Calculated properties

1. ordered Hf$_{0.25}$Ti$_{0.75}$O$_2$ (P$\bar{1}$), (11$\bar{2}$) surface plane: DFT-r2SCAN (remark: perhaps lowered by a distortion) γ$_{surf}$ 1.0 J/m^2